formula, system, method, remark, result
baddeleyite-type HfO2, "C_i center, spin magnetic moments of 0 and 1 μB in charge states 0 and -1, respectively, metastable in charge state 0", DFT (r2SCAN), one charge is never the lowest (negative U), configuration coordinate displacement ΔQ for the 0/-1 transition 3.32 amu^½ Å; ΔR_max between charge states 0 and -1 0.42 Å
the gas-phase reaction Ag(tfac) → Ag + tfac, tfac: trifluoroacetylacetonato, PBE0-D3(BJ), not checked against measurements, DH_298 (bond dissociation enthalpy) 239.4 kJ mol⁻¹; ΔS of reaction at T = 298 K and p = 1 bar 134 J/(mol K)
pseudomorphic platinum on gold (100), -, r2SCAN+rVV10, -, "ε_∥ vs. own fcc (100) (+ tensile, − compressive) 4.5 %"
3C-SiC (F-43m) with In on 3.7% of the C sites (1.8×10²¹ cm⁻³), "periodic array of neutral dopants, at the undoped r2SCAN lattice, no spin-orbit coupling", DFT (r2SCAN), not checked against measurements, "M_rms·V_cell for dopant scattering of holes (q = 0.83 Å⁻¹, states 0.26 eV from E_v) 26 eV Å³"
CH3CO + O → CH2CO + OH reaction with all species adsorbed on W(110), -, optB88-vdW//rev-vdW-DF2, the same calculation in rev-vdW-DF2 missed its lab check, ΔE‡ from the separately adsorbed reactants 1.55 eV
"Si(111), with one H on each top Si atom", "etch step (*Si)SiF3 + H2O2(g) → *Si(OH) + SiF3(OH)(g) (H2O2 breaking the last Si-Si back bond; once the site has reacted with 2 HF), 1.15 nm² cell", transition-state theory on RPBE//r2SCAN+rVV10, r2SCAN+rVV10 missed its lab check on barriers; a lower path may exist, "log10 of the rate of passing over the activation barrier in s⁻¹ per available site, gas reactant at 1 Torr, 25 °C -15.2; log10 of the rate of passing over the activation barrier in s⁻¹ per available site, gas reactant at 1 Torr, 250 °C -7.9; log10 of the rate of passing over the activation barrier in s⁻¹ per available site, gas reactant at 1 Torr, 600 °C -3.7"
reaction Ru(C2H5)Cp(CO)2* → RuCp(CO)2* + C2H5* on Ru(10-11), -, r2SCAN+rVV10//rev-vdW-DF2, this method puts whole depositions too far uphill, "surface reaction energy ΔE, each adsorbate in its own cell -1.65 eV"
perovskite modification of LaScO3, "pseudomorphic (110) layer, in-plane strain ε_xx = ε_yy = 0%, P-1, pseudocubic axes b ≥ a, one domain, constant-strain conditions at 0 K", DFT (PBEsol), not checked against measurements, lowest principal value of the static dielectric constant κ 29.7; second-largest principal static dielectric constant 32.4; largest eigenvalue of the static dielectric tensor 33.2
a-In-Zn-O (cation ratio In:Zn = 2:1), "O atom (bonded to 3 In and 1 Zn; 2.89 Å from the defect) at an O vacancy holding one H (charge -1; as H on metal; the missing O was bonded to 3 In; nearest metals In at 1.5 Å, In at 2.1 Å, In at 2.4 Å, Zn at 2.4 Å and In at 3.6 Å)", LAK on r2SCAN geometries, "such values missed their lab check; a learned potential made the glass; it may ionize in a larger cell; metals trap two of the electrons, and in HSE06 such forms are almost never as stable as charge +1; includes a lasting rearrangement of the glass", ¹⁷O quadrupolar coupling constant C_Q 2.69 MHz
the gas-phase abstraction MoOF4 + CH3 → MoOF3 + CH3F, -, ωB97X-D3(BJ), -, R_Mo–F (reacting bond in reactant 1) 1.84 Å; Mayer's bond order for the reacting molybdenum-fluorine bond in the first-listed reactant 0.90; Mo Hirshfeld charge (first reactant) 1.13 e
"bare Ru(0001) versus methylated amorphous SiO2 (a model of SiOCH), with 2.8 Si-CH3 and 1.4 OH per nm²", "initial uptake of tricarbonyl(2,3-dimethylbutadiene)ruthenium after the inhibitor acetic acid (100 Pa; a layer with a one-molecule gap in each cell wherever it stays, which leaves SiOCH with none), precursor at 10 Pa", transition-state theory on rev-vdW-DF2//r2SCAN+rVV10 (no better than guessing on published processes), "this method missed its lab check on sticking probabilities; first steps on ideal surfaces, not a film's selectivity; one patch of a glass that a learned potential made; the limits are for a further step that takes 1 s or no time; the slab may have a lower form; this approach missed its lab check on selectivity; uptake on Ru(0001) is rough; uptake on SiOCH may be too low", "lower bound on the base-10 logarithm of the uptake rate on Ru(0001) relative to SiOCH at 250 °C -11.9; lower bound on the base-10 logarithm of the uptake rate on Ru(0001) relative to SiOCH at 350 °C -10.0; upper bound on log10 of the uptake-rate ratio, Ru(0001) to SiOCH, at 250 °C -9.5; upper bound on log10 of the uptake-rate ratio, Ru(0001) to SiOCH, at 350 °C -7.6"
Li-Si co-doped wurtzite AlN with 4.17% Li and 8.33% Si on the cation sites, "fully relaxed Al42Si4Li2N48 supercell, one special quasi-random structure", DFT-LDA, not checked against measurements, a lattice parameter 3.080 Å; c-axis lattice parameter 4.926 Å
zinc blende ZnSe, Fe_Zn center, hybrid DFT (HSE06), this method missed its lab check on levels, emission FWHM at 300 K for electron capture in charge state +1 0.28 eV
wurtzite-type ZnO with magnesium substituted on 16.7% of the cation sites, "film orientation (0001), -3% biaxial strain, single quasi-random Zn40Mg8O48 supercell, lowest unconstrained path located for switching 48 formula units", HSE06 on r2SCAN+rVV10 geometries, not checked against measurements, "transition-state energy for polarization switching, relative to the initial polar state 61.0 meV per formula unit"
zincite (ZnO), "N_O center, charge state -1, free-carrier scattering neglected, defect concentration 1 × 10²⁰ cm⁻³", HSE06 (partly with r2SCAN force constants) + T-matrix and Boltzmann transport, the same calculation in r2SCAN missed its lab check on dopants that give free carriers; the longest shear waves are probably too slow, average inverse relaxation time for phonon-defect scattering at 0.5 THz (mass term only) 9.8e-06 ns⁻¹; average inverse relaxation time for phonon-defect scattering at 1 THz (mass term only) 0.00014 ns⁻¹
"SnO2:H (P42/mnm, 1.04% of O sites, [H] = 5.7×10²⁰ cm⁻³)", "neutral dopants in a periodic supercell, undoped r2SCAN lattice parameters, without SOC", TASK on r2SCAN geometries, the same calculation in HSE06 missed its lab check, "rigid-band blue shift of the absorption edge of the undoped host at the same electron density 0.956 eV; optical mass for the same number of electrons added to the frozen bands of the undoped host 0.358 mₑ; unscreened plasma frequency ħω_p (rigid-band model of the undoped host, same electron density) 1.49 eV"
the reaction CH3CH2CH2C* → CH3CH2CHC* + H* on Al/Ir-terminated IrAl(110), -, optB88-vdW//rev-vdW-DF2, not checked against measurements, "surface reaction energy ΔE, each adsorbate in its own cell -0.14 eV"
zircon-type HfSiO4, "F_O center, charge state +1", DFT (r2SCAN), such values missed their lab check, initial-state O 1s core-level shift ΔE_B with respect to the perfect crystal for the atom at 3.3 Å from the defect centre 0.26 eV; initial-state O 1s core-level shift ΔE_B with respect to the perfect crystal for the atom at 4.2 Å from the defect centre 0.58 eV; initial-state O 1s core-level shift ΔE_B with respect to the perfect crystal for the atom at 4.3 Å from the defect centre 0.46 eV
amorphous SiO2 with 4.1 OH per nm², "reaction [C4H9O3P]H* + Mo(NtBu)2(NMe2)2 → [C4H9O3P]Mo(NtBu)2(NMe2)* + HNMe2 (Mo(NtBu)2(NMe2)2 = bis(tert-butylimido)bis(dimethylamido)molybdenum) at a full inhibitor layer of butylphosphonic acid (bound by BuPO3H2 + OH* → PC4H10O3* + H2O; 3.4 per nm²), less one molecule per cell,, 1.45 nm² cell", ωB97M-V//r2SCAN+rVV10, not checked against measurements; a chelated product may be lower; one patch of a glass that a learned potential made; the slab has a lower form, "energy change of reaction from isolated reactants to adsorbed products -2.08 eV; ΔE, separated reactants → separated products -0.76 eV"
"CHC(ads) on TiSi(210) (Si-term., b < c < a)", -, rev-vdW-DF2, this method missed its lab check, "formation energy (reference species: CH4(g), H2(g)) 2.77 eV"
a-Ga-Zn-O (cation ratio Ga:Zn = 1:1), "O atom (bonded to 1 Ga and 3 Zn; 2.60 Å from the defect) at an O vacancy holding one H (charge -1; as H on metal; the missing O was bonded to 3 Ga; nearest metals Ga at 1.8 Å, Ga at 1.9 Å, Ga at 2.3 Å, Zn at 3.1 Å and Zn at 3.2 Å)", DFT (r2SCAN), "not checked against measurements; a learned potential made the glass; metals trap two of the electrons, and in HSE06 such forms are almost never as stable as charge +1; without the cell's charged background, about 0.2 eV higher per unit of positive charge; with the core hole its sign may differ", O 1s BE shift (initial state only) vs. mean O BE of the defect-free film 0.17 eV; initial-state O 1s core-level binding energy shift relative to the same atom in the defect-free structure -0.22 eV
unmodified gold (111), "ordered monolayer of the phosphonic acid C4H11O3P (R-PO(OH)2 → RPO3H* + ½ H2, R = butyl), 1-molecule cell, 3.43 molecules/nm²", optB88-vdW on rev-vdW-DF2 geometries, this kind of calculation missed its lab check; such changes were mostly too negative; noisy by about 0.05 eV; without the herringbone reconstruction, work function change upon coating -0.77 eV
amorphous Ga2O3, "Ga atom (neighbours O at 1.86, 1.86 and 1.92 Å; nearest metal Ga at 2.76 Å; 2.95 Å from the defect) with the most spin in its sphere at an O vacancy holding one H (charge 0; as H on metal; the missing O was bonded to 3 Ga; nearest metals Ga at 1.9 Å, Ga at 2.0 Å, Ga at 3.0 Å, Ga at 3.0 Å and Ga at 3.0 Å)", HSE06 on r2SCAN geometries, a learned potential made the glass; this form is never the stable one in HSE06, integrated s spin density within the atom's PAW sphere 0.178 electrons; atomic p spin population (PAW sphere) 0.116 electrons; d-orbital spin population in the atom's PAW sphere 0.008 electrons
InGaZnO4 in the R3m structure with 11.1% Zr occupancy of the Ga positions (dopant density 1.4×10²¹ cm⁻³), "Ga and Zn on separate crystal planes, periodically arranged neutral dopants, cell fixed to the undoped r2SCAN one, spin-orbit interaction omitted", DFT (r2SCAN), not checked against measurements, number of free electrons per dopant atom 1